First-principles data

Li2In2SeS3 (C2) was studied in r2SCAN+D3(BJ)-ATM, where its volume per atom equals 23.3 Å3/atom. Ir3PdGeSi3 (Pm) was studied in revPBE, where its volume per atom equals 15.3 Å3/atom. SnGe3S2Se2 (Imm2) was studied in MACE-MPA-0 (machine-learned potential), where its volume per atom equals 25.4 Å3/atom. Within DFT (PBEsol), Ta3Nb4N7 (C2/m) (at p = 3 GPa) is found to have a volume per atom of 10.4 Å3/atom.